Computed values

With LDA+U, we obtain for Cu2As2ClF9 (space group No. 1) (dopants on mutually distant sites) (remark: not the ground state) a net spin moment of the cell of 4 μB and a largest spin moment on one atom of 0.767 μB.

Calculations on fluorine on the oxygen site (F_O) (site 3 of 4) in lanarkite-type dilead molybdate (1 in every 20 substituted) with r²SCAN+rVV10 yield a net spin moment of the cell of 1 μB.

Calculations on chromium on the tantalum site (Cr_Ta) (site 1 of 2) in 6R-tantalum diselenide (1 in every 8 substituted) with HSE03 (remark: doubtful: the k-mesh, or the interpolation on it, may be too coarse) yield a net spin moment of the cell of 4.708 μB.

Calculations on As substituting for O (next to 3 Ca and 3 Mg) in Ca2MgO3 (space group P-3m1) (1 in 12) with DFT-LDA yield a net spin moment of the cell of 1 μB and a largest spin moment on one atom of 0.637 μB.

Calculations on nickel on the gallium site (Ni_Ga) in β-gallium selenide (1 in every 16 substituted) with DFT-LDA (remark: doubtful: the moment doesn't fit the electron count, so bands are partly filled on this k-mesh) yield a net spin moment of the cell of 0.747 μB and a largest spin moment on one atom of 0.493 μB.

Calculations on Ta substituting for Ge in Gd2GeO5 (space group P21/c) (1 in 4) with DFT (PBEsol) (remark: doubtful) yield a net spin moment of the cell of 55.11 μB and a largest spin moment on one atom of 6.814 μB.

Calculations on scandium on the germanium site (Sc_Ge) in MgAgAs-type TiPtGe (1 in every 8 substituted) with PBEsol+SOC (remark: doubtful: the moment doesn't fit the electron count, so bands are partly filled on this k-mesh) yield a net spin moment of the cell of 0.783 μB, a largest spin moment on one atom of 0.208 μB and a largest orbital moment on one atom, in size of 0.054 μB.

Calculations on bismuth on the titanium site (Bi_Ti) in titanium monosulfide (space group No. 109) (1 in every 18 substituted) with DFT (PBEsol) (remark: doubtful) yield a net spin moment of the cell of 0.126 μB and a largest spin moment on one atom of 0.017 μB.

With r²SCAN+D3(BJ), we obtain for Au substituting for Sn in Sr3Sn2O7 (space group Cmcm) (1 in 4) (remark: doubtful) a net spin moment of the cell of 0.375 μB and a largest spin moment on one atom of 0.164 μB.

Calculations on silicon on the oxygen site (Si_O) in ceria (cerium dioxide) (space group No. 225) (1 in every 32 substituted) with MGGAC yield a net spin moment of the cell of 4.005 μB and a largest spin moment on one atom of 0.393 μB.

Calculations on a neutral calcium monovacancy (V_Ca) (site 2 of 2) in SrCa4S5 (space group No. 12) (30 atoms per supercell) with DFT (PBEsol) (remark: doubtful: the moment doesn't fit the electron count, so bands are partly filled on this k-mesh) yield a net spin moment of the cell of 0.779 μB and a largest spin moment on one atom of 0.120 μB.

With r²SCAN+rVV10, we obtain for iron on the gallium site (Fe_Ga) (site 2 of 2) in InGaBAs3 (space group No. 1) (1 in every 4 substituted) (remark: doubtful: the moment doesn't fit the electron count, so bands are partly filled on this k-mesh) a net spin moment of the cell of 3.222 μB and a largest spin moment on one atom of 2.948 μB.

With DFT (PBEsol), we obtain for iron on the tin site (Fe_Sn) in stannite-type CZTS (1 in every 4 substituted) a net spin moment of the cell of 3.928 μB and a largest spin moment on one atom of 3.097 μB.

Calculations on a neutral rubidium monovacancy (V_Rb) in Rb2Na3Br5 (space group No. 12) (30 atoms per supercell) with vdW-DF2 yield a net spin moment of the cell of 0.977 μB and a largest spin moment on one atom of 0.089 μB.

Calculations on arsenic on the polonium site (As_Po) (site 2 of 2) in Cs3PoSe (space group No. 174) (1 in every 6 substituted) with DFT-LDA yield a net spin moment of the cell of 1 μB and a largest spin moment on one atom of 0.739 μB.

With r²SCAN+rVV10, we obtain for copper on the vanadium site (Cu_V) in α-vanadium(V) oxide (1 in every 8 substituted) a net spin moment of the cell of 2.002 μB and a largest spin moment on one atom of 1.369 μB.